When Nb [Fm-3m] is calculated with PBEsol, the density of states within about 0.2 eV of the Fermi level is 1.494 states/eV per atom, the mean Fermi velocity is 5.141 10⁵ m/s and the energy relative to the P6/mmm structure is 137.7 meV/atom.

When diindium trioxide [P-4m2] (on the lattice of Gd2O3) is calculated with PBEsol, the density of states within about 0.2 eV of the Fermi level is 0.262 states/eV per atom.

We ran r²SCAN on Co2InBi [P2_1] (at 4 GPa) (remark: doubtful) and found that its density of states within about 0.2 eV of the Fermi level is 0.609 states/eV per atom.

When VTi3Si2Ge2 [Pm] (-2.4% biaxial strain in the (010) plane) is calculated with vdW-DF-cx, the density of states within about 0.2 eV of the Fermi level is 0.529 states/eV per atom, the energy relative to the unstrained cell is 13.86 meV/atom and the mean in-plane stress, positive in tension is -6.439 GPa.

When copper thiogallate [P4/mmm] (-1.6% uniaxial strain along [001]) is calculated with PBEsol+D3, the density of states within about 0.2 eV of the Fermi level is 0.369 states/eV per atom and the mean Fermi velocity is 7.054 10⁵ m/s.

When NbWS3Te [P3m1] (-3% biaxial strain in the (0001) plane) is calculated with PBE+D3(BJ), the density of states within about 0.2 eV of the Fermi level is 0.309 states/eV per atom, the energy relative to the unstrained cell is 20.52 meV/atom and the mean in-plane stress, positive in tension is -6.648 GPa.

When Ta2NbP3 [P-6m2] is calculated with r2SCAN+rVV10, the density of states within about 0.2 eV of the Fermi level is 0.154 states/eV per atom.

We ran PBE+D3(BJ) on SbVP2Cl2 [P-6m2] (on the lattice of SbVP2Br2) and found that its density of states within about 0.2 eV of the Fermi level is 0.536 states/eV per atom, its spin polarisation near the Fermi level is 0.95 % and its largest spin moment on one atom is 0.197 μB.